| crystal | symmetry | theory | result |
|---|---|---|---|
| orthorhombic TiMoCu2 | Pmmm | DFT-PBEsol | lattice constant a 2.652 Å; lattice constant b 3.888 Å; lattice constant c 5.197 Å; density 8.396 g/cm³; mean distance to the nearest neighbour 2.581 Å |
| tetragonal HfTi2N3 | I4/mmm | DFT-PBE | density of states within about 0.2 eV of the Fermi level 0.357 states/eV per atom |